Simulation summary

We ran r2SCAN+D3(BJ)-ATM+SOC on C substituting for P in HfTiSbP in P63mc (1 in 8) (remark: doubtful: it includes the strain energy of another functional's geometry) and found that its substitution energy is 1.59 eV. When phosphorus incorporated on the carbon sublattice in tetragonal NbC (niobium carbide) in #139 (under +1.6% of biaxial strain in the (001) plane, 1 in 16) is calculated with vdW-DF-C09 (remark: doubtful: it includes the strain energy of another functional's geometry), the substitution energy is 1.06 eV.